DFT results

r2SCAN run on Ta₆PtSn (Pm3̄) finished: atomic volume = 18 Å^3/atom
r²SCAN+rVV10 run on C₇H₆FNS (P1̄) finished: mean C Bader volume = 10.0 Å^3, mean H Bader volume = 5.0 Å^3, mean N Bader volume = 16.1 Å^3, mean S Bader volume = 29.5 Å^3, mean F Bader volume = 16.2 Å^3
r2SCAN run on Bi2Zr2O7 (Fd-3m) finished: 2p orbital population per O atom (occupied states) = 5.0, VBM-referenced center of mass of the occupied O 2p partial DOS = -1.97 eV
r2SCAN run on Zr₆IrIn (R3̄) finished: 5p orbital population per In atom (occupied states) = 2.5, barycentre of the filled part of the In 5p band referenced to the Fermi energy = -2.27 eV
r2SCAN run on Ba₅Ag₂Bi (I4/mcm) finished: principal EFG component Vzz at the Ag site = -5.78 ×10²¹ V/m², EFG asymmetry parameter η at the Ag site = 0.44, principal EFG component Vzz at the Bi site = -3.28 ×10²¹ V/m², EFG asymmetry parameter η at the Bi site = 0.47, magnitude of the Bi quadrupole coupling constant = 33.5 MHz, highest-frequency Bi NQR line = 5.48 MHz
r2SCAN run on ScNiRuGa (F-43m) finished: volume-normalized absorption cross section of a small nanosphere in water (400–700 nm) = 13 μm²/μm³, volume-normalized absorption cross section of a small nanosphere in water (700–1350 nm) = 5.9 μm²/μm³
r2SCAN run on YW₂Si₂ (I4/mmm) finished: volume-normalized absorption cross section of a small nanosphere in water (400–700 nm) = 11 μm²/μm³, volume-normalized absorption cross section of a small nanosphere in water (700–1350 nm) = 6.9 μm²/μm³
r2SCAN run on CuCo₂FeCr₈S₁₆ (R3m) finished: average on-site plus induced spin moment μs per Fe = 4.33 Bohr magnetons